According to DFT (PBEsol), tetragonal BaSrRuO4 (I4mm) ((001) plane strained biaxially by +2%) has a density of states within about 0.2 eV of the Fermi level of 0.623 states/eV per atom, an energy relative to the unstrained cell of 10.20 meV/atom and a mean in-plane stress, positive in tension of 5.531 GPa. At the DFT (r2SCAN) level, orthorhombic ordered Ta0.5Nb0.5O2 (Cmmm) (at a pressure of 2.5 GPa) shows a density of states within about 0.2 eV of the Fermi level of 0.447 states/eV per atom. According to DFT (PBE), tetragonal RuNiCu (I4mm) (uniaxial strain ∥ [100]: +1%) has a density of states within about 0.2 eV of the Fermi level of 1.292 states/eV per atom, a mean Fermi velocity of 2.724 10⁵ m/s, an energy relative to the unstrained cell of 0.755 meV/atom and a uniaxial stress, positive in tension of 1.767 GPa. At the r2SCAN+SOC level, hexagonal ordered Hf0.5Zr0.5 (P-6m2) (at a pressure of 1.5 GPa) shows a density of states within about 0.2 eV of the Fermi level of 0.749 states/eV per atom and a mean Fermi velocity of 3.578 10⁵ m/s. According to DFT-LDA, orthorhombic ordered Zr0.5Hf0.5N (Pmmn) (uniaxial strain ∥ [010]: -0.75%) has a density of states within about 0.2 eV of the Fermi level of 0.262 states/eV per atom. At the WC level, ScAl (Fd-3m) (remark: doubtful) shows a density of states within about 0.2 eV of the Fermi level of 1.250 states/eV per atom. At the DFT-LDA level, a two-dimensional crystal of LuLaTe6 (isotropic in-plane strain of +2.4%) (remark: doubtful) shows a density of states within about 0.2 eV of the Fermi level of 0.313 states/eV per atom. At the DFT (r2SCAN) level, monoclinic PdRu3Ge2Si2 (Pm) shows a density of states within about 0.2 eV of the Fermi level of 0.402 states/eV per atom.